Calculated properties

Within r2SCAN+rVV10, a shorted capacitor of polar (Pca21) ZrO2 (001) between Ti-ended TiN(111) electrodes (8 cation planes thick, rock-salt TiN strained to fit the film, abrupt single-domain model, polarization counted from cubic fluorite, with 1/2 H added for each outermost cation at its top interface, polarized toward the top interface, planes counted from the interface that the polarization points away from) (remark: not checked against measurements) is found to have a mean QTAIM charge of the cations in cation plane 1 of 2.22 e, a mean QTAIM charge of the cations in cation plane 2 of 2.67 e, a mean QTAIM charge of the cations in cation plane 3 of 2.68 e, a mean QTAIM charge of the cations in cation plane 4 of 2.68 e, a mean QTAIM charge of the cations in cation plane 5 of 2.68 e and a mean QTAIM charge of the cations in cation plane 6 of 2.65 e.
Within r2SCAN+rVV10, a hexagonal wurtzite Al0.67Sc0.33N(0001) slab between the Ti-terminated (111) surfaces of two TiN electrodes shorted together (8 cation planes thick, ordered alloy with zigzag chains of the rarer cation, rock-salt TiN strained to fit the film, abrupt single-domain model, with Ta in place of the metal of the electrode's first plane at its top interface, polarized toward the top interface, planes counted from the interface that the polarization points away from) (remark: not checked against measurements; the electrode is strained by up to 5.6%) is found to have a mean QTAIM charge of the cations in cation plane 1 of 2.14 e, a mean QTAIM charge of the cations in cation plane 2 of 2.23 e, a mean QTAIM charge of the cations in cation plane 3 of 2.23 e, a mean QTAIM charge of the cations in cation plane 4 of 2.23 e, a mean QTAIM charge of the cations in cation plane 5 of 2.23 e and a mean QTAIM charge of the cations in cation plane 6 of 2.23 e.
Within r2SCAN+rVV10, a shorted MIM capacitor with a wurtzite Al0.67Sc0.33N(0001) dielectric and Ir(111) electrodes (8 cation planes thick, ordered alloy with zigzag chains of the rarer cation, fcc Ir strained to fit the film, abrupt single-domain model, polarized from bottom to top, with one N moved from the film's outermost layer into the electrode at the top interface, one per 55 Å², neutral cell, planes counted from the interface that the polarization points away from) (remark: not checked against measurements) is found to have a mean QTAIM charge of the cations in cation plane 1 of 2.22 e, a mean QTAIM charge of the cations in cation plane 2 of 2.22 e, a mean QTAIM charge of the cations in cation plane 3 of 2.22 e, a mean QTAIM charge of the cations in cation plane 4 of 2.23 e, a mean QTAIM charge of the cations in cation plane 5 of 2.23 e and a mean QTAIM charge of the cations in cation plane 6 of 2.22 e.
a shorted capacitor of monoclinic (P21/c) ZrO2 (001) between Ni(001) electrodes (8 cation planes thick, clamped to the polar phase's lattice, twofold axis a along the polar phase's long axis, fcc Ni strained to fit the film, abrupt single-domain model, planes counted from an interface, mean of both sides) was studied in r2SCAN+rVV10 (remark: not checked against measurements), where its mean QTAIM charge of the cations in cation plane 1 equals 2.51 e, its mean QTAIM charge of the cations in cation plane 2 equals 2.67 e, its mean QTAIM charge of the cations in cation plane 3 equals 2.67 e and its mean QTAIM charge of the cations in cation plane 4 equals 2.67 e.